Computed values

- LaBiTi2O6 in P4/mmm: DFT (PBE) electronic DOS in a window of about ±0.2 eV centered on the Fermi energy 0.628 states/eV per atom, spin polarization ratio near the Fermi energy 5.37 %, highest spin moment of any atom 0.156 Bohr magnetons